DFT results

## PdPt$_9$ [#83], (201) face
r2SCAN results
surface energy: 1.9 J m⁻²

## KMn2H5 [Cmmm]
r2SCAN results
net magnetization: 0.0 μ_B/atom

## Pd$_3$Sb$_2$S$_6$ [#164]
vdW-DF3-opt2 results
formation energy: -0.3 eV/atom

## Fe$_2$MoO$_6$ [#9]
r2SCAN+U results
calculated energy band gap: 2.5 eV